First-principles data

Calculations on NbTe2I2 in C2/m with r2SCAN+rVV10 yield a volume of 33 Å³/atom.